Calculated properties

According to r2SCAN, Sc6Ag5Au [Cmmm] has a minimum scandium–silver bond distance d_min of 2.92 Å and a minimum scandium–gold bond distance d_min of 2.93 Å.

At the r2SCAN level, NASICON-type NaSn2(PO4)3 [R-3, No. 148] shows a minimum phosphorus–oxygen bond distance d_min of 1.52 Å, a minimum tin–oxygen bond distance d_min of 2.01 Å and a minimum sodium–oxygen bond distance d_min of 2.48 Å.

At the r²SCAN+U+rVV10 level, CrUI6 [C2/m, No. 12] shows a minimum chromium–iodine bond distance d_min of 2.77 Å and a minimum uranium–iodine bond distance d_min of 3.00 Å.

At the r2SCAN level, Ca2Co2P2N [C2/m, No. 12] shows a minimum cobalt–nitrogen bond distance d_min of 1.80 Å, a minimum cobalt–phosphorus bond distance d_min of 2.21 Å and a minimum calcium–nitrogen bond distance d_min of 2.50 Å.